LAK on r²SCAN geometries predicts that an O atom (bonded to 1 In and 3 Zn; 3.68 Å from the defect) at interstitial H (charge +1; as a hydroxyl; nearest metals In at 2.7 Å, Zn at 2.8 Å, In at 2.8 Å, In at 3.1 Å and In at 3.1 Å) in amorphous InGaZnO4 (cooled at 270 K/ps) (remark: such values missed their lab check; a learned potential made the glass; includes a lasting rearrangement of the glass) has a ¹⁷O quadrupolar coupling constant C_Q of 1.18 MHz.